Simulation summary

TiHf$_{2}$Zr$_{3}$Ge$_{2}$P [Amm2] (Amm2 order with 67% unlike pairs) was studied in PBEsol, where its average DOS within approximately ±0.4 eV of the Fermi level equals 0.457 states/eV per atom.